GGA-PBEsol run on Cu4Ge2SeSTe4 (No. 8) finished: calculated band gap = 0.0 eV
r2SCAN+D3(BJ) run on BaAl2Ti2O8 (No. 147), neutral Ti-on-Al antisite defect, supercell size: 26 atoms finished: net spin moment of the cell = 1 μB, largest spin moment on one atom = 0.330 μB